Computed values

| Compound | Symmetry | Functional | Result |
|---|---|---|---|
| CaAg<sub>2</sub>Al<sub>3</sub> intermetallic | P6/mmm | DFT-r2SCAN | electric field gradient V<sub>zz</sub> at Al -0.65 ×10²¹ V/m²; asymmetry parameter of the electric field gradient at Al 0.10; Al quadrupolar coupling constant C<sub>Q</sub> (absolute value) 2.31 MHz; highest nuclear quadrupole resonance frequency of aluminum 0.693 MHz |
| thallium dihydrogen arsenate (TlH<sub>2</sub>AsO<sub>4</sub>) | I-42d | DFT-r2SCAN | electric field gradient V<sub>zz</sub> at As 1.19 ×10²¹ V/m²; asymmetry parameter of the electric field gradient at As 0.00; As quadrupolar coupling constant C<sub>Q</sub> (absolute value) 8.91 MHz; highest nuclear quadrupole resonance frequency of arsenic 4.46 MHz; electric field gradient V<sub>zz</sub> at O 12.5 ×10²¹ V/m²; asymmetry parameter of the electric field gradient at O 0.49 |
| ScCr2B6 | Immm | DFT-r2SCAN | electric field gradient V<sub>zz</sub> at Sc -1.89 ×10²¹ V/m²; asymmetry parameter of the electric field gradient at Sc 0.22; Sc quadrupolar coupling constant C<sub>Q</sub> (absolute value) 10.1 MHz; highest nuclear quadrupole resonance frequency of scandium 2.15 MHz; electric field gradient V<sub>zz</sub> at Cr 4.46 ×10²¹ V/m²; asymmetry parameter of the electric field gradient at Cr 0.34 |
| Na2CuAlP2 | Ibam | DFT-r2SCAN | electric field gradient V<sub>zz</sub> at P 0.62 ×10²¹ V/m²; asymmetry parameter of the electric field gradient at P 0.98 |
| NiPtGa2 | C2/m | DFT-r2SCAN | electric field gradient V<sub>zz</sub> at Ni -2.27 ×10²¹ V/m²; asymmetry parameter of the electric field gradient at Ni 0.58; Ni quadrupolar coupling constant C<sub>Q</sub> (absolute value) 8.90 MHz; highest nuclear quadrupole resonance frequency of nickel 4.69 MHz |
| ScZr<sub>3</sub> intermetallic | Imm2 | DFT-r2SCAN | electric field gradient V<sub>zz</sub> at Sc 1.77 ×10²¹ V/m²; asymmetry parameter of the electric field gradient at Sc 0.79; Sc quadrupolar coupling constant C<sub>Q</sub> (absolute value) 9.40 MHz; highest nuclear quadrupole resonance frequency of scandium 1.88 MHz |
| Y<sub>4</sub>SnTe<sub>2</sub>Se | P2/m | r²SCAN+rVV10 | electric field gradient V<sub>zz</sub> at Sn 0.81 ×10²¹ V/m²; asymmetry parameter of the electric field gradient at Sn 0.70; electric field gradient V<sub>zz</sub> at Se -2.57 ×10²¹ V/m²; asymmetry parameter of the electric field gradient at Se 0.08 |
| Er<sub>3</sub>SiO<sub>4</sub>(SeO<sub>3</sub>)<sub>2</sub>F | Pnna | DFT-r2SCAN | electric field gradient V<sub>zz</sub> at Si -2.41 ×10²¹ V/m²; asymmetry parameter of the electric field gradient at Si 0.13; electric field gradient V<sub>zz</sub> at Se -35.9 ×10²¹ V/m²; asymmetry parameter of the electric field gradient at Se 0.11; electric field gradient V<sub>zz</sub> at F 3.58 ×10²¹ V/m²; asymmetry parameter of the electric field gradient at F 0.35 |
| Cs<sub>2</sub>TeCl<sub>4</sub>F<sub>2</sub> | I4/mmm | r²SCAN+rVV10 | electric field gradient V<sub>zz</sub> at Cs -3.22 ×10²¹ V/m²; asymmetry parameter of the electric field gradient at Cs 0.00; Cs quadrupolar coupling constant C<sub>Q</sub> (absolute value) 0.267 MHz; highest nuclear quadrupole resonance frequency of cesium 0.057 MHz; electric field gradient V<sub>zz</sub> at Te 11.3 ×10²¹ V/m²; asymmetry parameter of the electric field gradient at Te 0.00 |
| SnGe<sub>2</sub>O<sub>6</sub> | C2/c | DFT-r2SCAN | electric field gradient V<sub>zz</sub> at Sn -6.35 ×10²¹ V/m²; asymmetry parameter of the electric field gradient at Sn 0.54; electric field gradient V<sub>zz</sub> at Ge 6.39 ×10²¹ V/m²; asymmetry parameter of the electric field gradient at Ge 0.47; Ge quadrupolar coupling constant C<sub>Q</sub> (absolute value) 30.3 MHz; highest nuclear quadrupole resonance frequency of germanium 4.95 MHz |
| Cs<sub>3</sub>PCl<sub>6</sub> | P2<sub>1</sub>/c | r²SCAN+rVV10 | electric field gradient V<sub>zz</sub> at P 0.175 ×10²¹ V/m²; asymmetry parameter of the electric field gradient at P 0.92 |
| Sr<sub>6</sub>N<sub>3</sub>Br<sub>2</sub>Cl | P-3m1 | DFT-r2SCAN | electric field gradient V<sub>zz</sub> at Br 7.24 ×10²¹ V/m²; asymmetry parameter of the electric field gradient at Br 0.00; Br quadrupolar coupling constant C<sub>Q</sub> (absolute value) 54.1 MHz; highest nuclear quadrupole resonance frequency of bromine 27.0 MHz; electric field gradient V<sub>zz</sub> at Cl 1.49 ×10²¹ V/m²; asymmetry parameter of the electric field gradient at Cl 0.00 |